{"compound": "LaFeNiSi2", "space_group": "I-4m2", "method": "HSE", "lowest optical phonon at the zone centre (negative if imaginary) [cm⁻¹]": 158.5}
{"compound": "tetragonal Ru₂VTi", "space_group": "P4/mmm", "method": "DFT-LDA", "volume [Å³ per atom]": 13.3}